{"compound": "Pb4CoCuAg2N2", "space_group": "I4/mmm", "method": "HSE", "formation energy [eV/atom]": 0.5}
{"compound": "Ga2Al2As3Sb", "space_group": "C2", "method": "r²SCAN", "formation energy [eV/atom]": -0.4}
{"compound": "NbMo2Pt", "space_group": "Ama2", "method": "r²SCAN", "formation energy [eV/atom]": -0.2}
{"compound": "SrRhGa", "space_group": "P4/nmm", "method": "r2SCAN+SOC", "formation energy [eV/atom]": -0.7}